DFT results

- MgGeO₃ ilmenite: AM05 conduction-band effective mass 0.35 m_e
- cubic KNa₃H₄ in #221: LDA volume 15.2 Å^3/atom
- tetragonal Mg₂SSe in #122: r2SCAN computed smallest direct gap 3.635 eV
- tetragonal HfZrNb₂Sn₂ (100) in #107, thickness t = 4.0 Å: r2SCAN+SOC computed VBM–CBM gap 0.00 eV